We ran r2SCAN on interstitial H in amorphous InGaZnO4 of low density (4.75 g/cm³) (mean over O sites bonded to 1 In + 3 Zn) (remark: a learned potential made the glass; not checked against measurements) and found that its relative site energy versus the average O site (q = +1) is -0.14 eV.
We ran r2SCAN on the polar Pca2₁ phase of Hf0.25Zr0.75O2 with 12.5 cat.% Y and compensating vacancies on 3.12% of O sites (stress-free, Zr21Hf7Y4O62 SQS supercell, one configuration) (remark: not checked against measurements; a more distorted form of the stress-free polar phase is lower) and found that its mean optical dielectric constant is 4.78.
We ran ωB97M-V//ωB97X-D3(BJ) on the gas-phase dissociation AlMe2(dmae)⁺ → AlMe2 + dmae⁺ (rearranged) (dmae: 2-dimethylaminoethoxo) (remark: not checked against measurements) and found that its energy change on dissociation at 0 K is 2.77 eV.
We ran LC-ωPBE-D3(BJ)/SMD//B3LYP-D4 with no outer waters on the reaction [Si(C2H3O2)(OH)3] + C2H4O2 ⇌ [Si(C2H3O2)2(OH)2] + H2O in aqueous solution (ligand, in any protonation state: acetate) (remark: not checked against measurements, and ωB97M-V/SMD's mean absolute error on binding constants is 8.1 log units) and found that its log_10 K (25 °C) is -5.0.
When a Si dangling bond (backed by three Si) near the interface of Si2N2O on Si(001) (1.0 Å into the Si from interface 2, total charge +1, reaction: Si-H + H in a bond of the channel → bare Si + H2) is calculated with HISS + transition-state theory with a kT/h prefactor (remark: one path at one site in one model; the H2 is bound to the site; the reactants have a lower arrangement; the same calculation in HSE06 missed its lab check), the log₁₀ of the forward reaction rate (s⁻¹) including zero-point energy at 125 °C is 2.1 and the log₁₀ of the forward reaction rate (s⁻¹) including zero-point energy at 400 °C is 6.8.
We ran LAK on r²SCAN geometries on an O atom (bonded to 3 In; 3.46 Å from the defect) at an O vacancy (charge 0; the missing O was bonded to 1 In, 2 Ga and 1 Zn; nearest metals Ga at 1.6 Å, In at 1.7 Å, Ga at 2.1 Å, Zn at 2.5 Å and Zn at 3.6 Å) in a-In–Ga–Zn–O with cation ratio In:Ga:Zn = 1:2:1 (remark: such values missed their lab check; a learned potential made the glass) and found that its NQCC C_Q for ¹⁷O is 5.43 MHz.
When a surface Mo atom (bonded to 10 Mo, and to W and Cl of the adsorbate; level with the adsorbate-free surface's top heavy atom; one of 3 alike) beside the adsorbed product of the step WCl4* → WCl3* + Cl* (earlier: WCl5 dissociates at its bond to Cl) on bare Mo(110) (coverage 0.89 per nm²) is calculated with r²SCAN ΔSCF on r²SCAN+rVV10 geometries (remark: its lab check passed, but had no case like this; the product may have lower forms), the Mo 3d5/2 XPS peak position on a Fermi-referenced binding-energy scale calibrated with one measured line is 227.65 eV, the molybdenum 3d5/2 core-electron binding energy shift (ΔCEBE) from the same level in the substrate is -0.25 eV, the ΔBE_initial(Mo 3d5/2) vs. substrate peak is -0.19 eV and the final-state contribution to the Mo 3d5/2 core-level shift relative to the substrate peak is -0.06 eV.
We ran detailed balance with unit sticking on r²SCAN+rVV10//rev-vdW-DF2 on Al(CH3)ClF adsorbed on Al/Ir-terminated IrAl(110) (remark: the same calculation in rev-vdW-DF2 missed its lab check on binding energies) and found that its base-10 logarithm of the desorption rate constant in s⁻¹ at 200 °C is -6.4, its base-10 logarithm of the desorption rate constant in s⁻¹ at 300 °C is -2.2 and its base-10 logarithm of the desorption rate constant in s⁻¹ at 400 °C is 0.7.
We ran r²SCAN on r²SCAN+rVV10 geometries on a C atom (in a molecule with no bond to the surface; bonded to H and 2 O) of intact adsorbed HCOOH on amorphous Si3N4 with 4.3 NH2 and 4.3 NH per nm² (coverage 0.86 per nm²) (remark: one small patch, and a learned potential made the glass; the surface is metastable, as it has a lower form; less sure, as electrons probably drifted into a level that the hole pulls down) and found that its Bader atomic charge q(C) in the core-hole final state, hole charge counted is 0.52 e and its ΔN_Bader of the adsorbate (core-hole state minus ground state, overestimates charge transfer) is 0.25.
We ran r²SCAN-D4//ωB97X-D3(BJ) on the gas-phase dissociative electron attachment e⁻ + SnCl2(NMe2) → SnCl2 + NMe2⁻ (remark: not checked against measurements) and found that its reaction threshold energy from thermochemistry at 0 K is 0.69 eV.
We ran PBE0-D3(BJ)//ωB97X-D3(BJ) on the gas-phase dissociative ionization e⁻ + GaMe2(NHMe) → GaMe2 + NHMe⁺ (rearranged) + 2 e⁻ (remark: not checked against measurements) and found that its reaction threshold energy from thermochemistry at 0 K is 9.62 eV.
When the reaction O-H* + MoO2Cl2 → O-MoO2Cl* + HCl at a full inhibitor layer of pivalic acid (bound by tBuCOOH + OH* → C5H9O2* + H2O; 3.6 per nm²), less one molecule per cell, on a-Al2O3 slab with 7.2 surface OH per nm² (at a gas pressure of 10 Pa, in a 1.11 nm² simulation cell) is calculated with transition-state theory on r²SCAN+rVV10 (remark: not checked against measurements; from a constrained structure, not a true saddle; one patch of a glass that a learned potential made; the slab has a lower form; the true top may be higher; with estimated vibrations), the common logarithm of the net per-site reaction rate in s⁻¹ at 250 °C, competition from other reactions ignored is 0.2, the common logarithm of the net per-site reaction rate in s⁻¹ at 400 °C, competition from other reactions ignored is 0.1 and the common logarithm of the net per-site reaction rate in s⁻¹ at 550 °C, competition from other reactions ignored is 0.1.
We ran HSE06 on a rhodium substitutional on gallium in GaN (gallium mononitride) (minimum-energy configuration at every charge state) (remark: not checked against measurements) and found that its (0/1-) acceptor level above the valence band is 2.07 eV, its pressure coefficient of the (0/-1) charge transition level with respect to the valence band edge is 14 meV/GPa and its pressure derivative of the (0/-1) level depth below the conduction-band minimum is 24 meV/GPa.
When the initial uptake of bis(ethylcyclopentadienyl)ruthenium after the inhibitor acetylacetone (enol) (100 Pa; a full layer wherever it stays) on Co(0001) (bare) versus SiOCH, represented by methylated amorphous SiO2 with 2.8 Si–CH3 and 1.4 OH per nm² (P_prec = 10 Pa) is calculated with transition-state theory on optB88-vdW//r²SCAN+rVV10 (no better than guessing on published processes) (remark: r2SCAN+rVV10 missed its lab check on sticking probabilities; first steps on ideal surfaces, not a film's selectivity; one patch of a glass that a learned potential made; the limits are for a further step that takes 1 s or no time; the slab may have a lower form; this approach missed its lab check on selectivity; uptake on Co(0001) may be too high; uptake on SiOCH may be too high), the lower limit of log10 r_uptake(Co(0001)) − log10 r_uptake(SiOCH) at 150 °C is -12.2 and the log10(uptake rate on Co(0001) / uptake rate on SiOCH) at 150 °C, upper limit is -8.5.
When a surface Al atom (bonded to 7 Al, and to O of the adsorbate; 0.3 Å above the adsorbate-free surface's top heavy atom) beside intact adsorbed acetylacetone (enol) on adsorbate-free Al(111) (areal coverage of 0.91 per square nanometer) is calculated with r²SCAN ΔSCF on r²SCAN+rVV10 geometries (remark: its lab check passed, but had no case like this), the Al 2p3/2 XPS peak position on a Fermi-referenced binding-energy scale calibrated with one measured line is 73.13 eV, the aluminum 2p3/2 core-electron binding energy shift (ΔCEBE) from the same level in the substrate is 0.48 eV, the ΔBE_initial(Al 2p3/2) vs. substrate peak is 0.43 eV and the final-state contribution to the Al 2p3/2 core-level shift relative to the substrate peak is 0.05 eV.
When the etch step SF6(g) → 3 F (each on 1 Si) + SF3 (on 1 Si) (SF6 breaking its S-F bond) on bare Si(100), with buckled dimers (p(2×2)) (1.18 nm² cell) is calculated with RPBE//r²SCAN+rVV10 (remark: not checked against measurements), the adsorption energy before reaction (negative if bound) is 0.15 eV and the reaction energy from the separated reactants to the product is -7.85 eV.
We ran scalar-relativistic r²SCAN on a neutral Na atom interacting with a neutral Zn atom in vacuum (lowest-lying state found, central collision (b = 0), energy in the centre-of-mass frame) (remark: not checked against measurements) and found that its internuclear separation at closest approach for E = 1 eV is 2.141 angstrom, its internuclear separation at closest approach for E = 3 eV is 1.813 angstrom, its internuclear separation at closest approach for E = 10 eV is 1.421 angstrom, its internuclear separation at closest approach for E = 30 eV is 1.129 angstrom, its internuclear separation at closest approach for E = 100 eV is 0.872 angstrom and its internuclear separation at closest approach for E = 300 eV is 0.646 angstrom.
We ran r²SCAN with a full core hole on an O atom (of a hydroxyl; neighbours Zn at 2.01 Å (which has 4 O), In at 2.22 Å (6 O), In at 2.37 Å (7 O); H at 0.967 Å; 0.97 Å from the defect) at interstitial H (charge +1; as a hydroxyl; nearest metals Zn at 2.3 Å, In at 2.6 Å, In at 2.7 Å, In at 2.9 Å and In at 2.9 Å) in a-In–Ga–Zn–O with cation ratio In:Ga:Zn = 2:1:1 (broadened by 1 eV, energy scale aligned to the experimental peak of ZnO) (remark: not checked against measurements; a learned potential made the glass) and found that its O K-edge absorption intensity at the top of peak 1 of 4 (as a cross section) is 1.36 Mb, its O K-edge XAS peak cross-section (peak 2 of 4) is 0.90 Mb, its O K-edge XANES intensity at the top of peak 3 of 4 (as a cross section) is 0.73 Mb and its O K-edge XAS intensity at the top of peak 4 of 4 (as a cross section) is 0.46 Mb.
We ran optB88-vdW//rev-vdW-DF2 on the reaction Al(CH3CH(CH2)CH3)2(iPr-amd)* → Al(CH3CH(CH2)CH3)2* + iPr-amd* on Al/Co-terminated CoAl(110) (iPr-amd: N,N'-diisopropylacetamidinate) (remark: this method puts whole depositions too far uphill) and found that its energy change of the surface reaction, each species adsorbed on its own is -0.74 eV.
When HN(CH3)2 on Rh(111) is calculated with optB88-vdW//rev-vdW-DF2 (remark: the same calculation in rev-vdW-DF2 missed its lab check on binding energies), the adsorption Gibbs free energy ΔG_ads(T, p) at T = 200 °C and p = 10 Pa, harmonic approximation is -0.14 eV, the adsorption Gibbs free energy ΔG_ads(T, p) at T = 300 °C and p = 10 Pa, harmonic approximation is 0.11 eV and the adsorption Gibbs free energy ΔG_ads(T, p) at T = 400 °C and p = 10 Pa, harmonic approximation is 0.37 eV.
When the gas-phase ligand exchange NbCl5 + AlI3 → NbCl4I + AlClI2 is calculated with r²SCAN-D4//ωB97X-D3(BJ) (remark: not checked against measurements), the ΔH_rxn at 298 K is -2.1 kJ mol⁻¹.
We ran LDA on 3L WS2 (AbA/BcB/AbA) (atomic planes listed from the bottom, A/B/C for anions and a/b/c for cations) (remark: not checked against measurements) and found that its vdW gap d_vdW between layers 1 and 2 from the bottom (atomic plane to atomic plane) is 2.937 angstrom and its vdW gap d_vdW between layers 2 and 3 from the bottom (atomic plane to atomic plane) is 2.937 angstrom.
When the H2SO4-aided aqueous reaction of water with the SiO2 model cluster SiF3-OSiH3 that breaks the Si–O bond (3 additional explicit water molecules, 1 M preassociated etchant, associative pathway) is calculated with LC-ωPBE-D3(BJ)/SMD//B3LYP-D4 (remark: this method missed its lab check), the product-complex free energy at 25 °C, referenced to the free reactants is 36.0 kJ mol⁻¹.
We ran r²SCAN + T-matrix and Boltzmann transport on a bismuth substitutional on silicon in zinc-blende GeSi (ordered approximant, net defect charge +1 e, 1×10²⁶ defects/m³, e-ph scattering omitted) (remark: this method missed its lab check on dopants that give free carriers; the real, disordered material conducts heat much less well) and found that its reduction in lattice thermal conductivity at 300 K is 70 % and its 1/κ_defective − 1/κ_pristine at 300 K is 18 m K/kW.
We ran r²SCAN ΔSCF on r²SCAN+rVV10 geometries on a surface Al atom (bonded to 6 Ru and 2 Al, and to Ta of the adsorbate; 0.3 Å below the adsorbate-free surface's top heavy atom) beside intact adsorbed TaCl5 on bare (110) face of RuAl (areal coverage of 1.00 per square nanometer) (remark: its lab check passed, but had no case like this; its calibration, in a metal, may not carry over; at best metastable, as a reacted form is lower) and found that its Al 2p3/2 XPS peak position on a Fermi-referenced binding-energy scale calibrated with one measured line is 71.32 eV.
When a Hf atom (bonded to 7 O at 2.05 to 2.37 Å; 2.9 Å from the defect's centre; 3.1 Å into the amorphous HfO2 from the interface) at an O vacancy (charge +1; spin moment 1 μB; 1.7 Å into the amorphous HfO2 from the interface) in a stack of a-HfO2 on a-Al2O3 is calculated with PBEsol ΔSCF on HSE06 geometries (remark: atoms' shifts narrowly missed their lab check; one small model of the interface; the mean of any spin-split line; includes a wider rearrangement of the stack; the carrier is trapped on other atoms nearby; includes a move of the unpaired electrons, which photoemission may not show; the frozen core made Hf's shifts 21% too large in test molecules), the Hf 4f core-electron binding energy shift (ΔCEBE), zeroed at the interior average of the amorphous HfO2 film without the defect is 0.19 eV.
When the reaction Te (adatom) + Si (top layer) → Te (top layer) + Si (adatom) (an adatom's exchange into the top layer) on clean Si(001)-2×1 (2.36 nm² cell) is calculated with rev-vdW-DF2//r²SCAN+rVV10 (remark: not checked against measurements; a structure isn't fully relaxed), the activation energy E_a is 1.76 eV and the E_a,rev is 1.12 eV.
When an O atom (bonded to 4 In; 3.80 Å from the defect) at interstitial H (charge +1; as a hydroxyl; nearest metals In at 2.5 Å, In at 2.7 Å, In at 2.7 Å, In at 2.9 Å and In at 3.0 Å) in amorphous InGaO_x (In/Ga = 3/1) is calculated with LAK on r²SCAN geometries (remark: such values missed their lab check; a learned potential made the glass; includes a lasting rearrangement of the glass), the NQCC C_Q for ¹⁷O is -2.09 MHz.
We ran ωB97M(2)//PBE0-D3(BJ) on the gas-phase reaction GeH3F → GeH2 + HF (remark: not checked against measurements) and found that its single-step enthalpy barrier at 298 K is 260.2 kJ mol⁻¹.
We ran PBEsol on the Σ5 (310)[001] symmetric tilt grain boundary in rutile SnO2 (remark: not checked against measurements) and found that its work of separation, W_sep is 1.68 J/m^2.
We ran r²SCAN+rVV10 on one Zr atom on free-standing pristine monolayer 1H-MoTe2 (remark: not checked against measurements; the top is a crossing of two electronic states; a trap on the path costs more to leave; assumes that the spin changes freely) and found that its activation energy for penetration of the sheet from the site where it lands is 0.50 eV.
We ran PBEsol ΔSCF on HSE06 geometries on an O atom (bonded to 1 Al at 1.84 Å and 2 Zr at 2.06 to 2.10 Å; 1.7 Å from the defect's centre; 1.3 Å into the amorphous ZrO2 from the interface) at an O vacancy (charge +2; 1.7 Å into the amorphous ZrO2 from the interface) in a stack of a-ZrO2 on a-Al2O3 (remark: atoms' shifts narrowly missed their lab check; one small model of the interface; includes a wider rearrangement of the stack) and found that its O 1s core-electron binding energy shift (ΔCEBE), zeroed at the interior average of the amorphous ZrO2 film without the defect is 0.81 eV, its initial-state part of ΔE_B(O 1s) w.r.t. the mean E_B of interior sites in amorphous ZrO2 with the defect absent is 0.48 eV and its final-state contribution to the O 1s core-level shift relative to the mean line inside defect-free amorphous ZrO2 is 0.33 eV.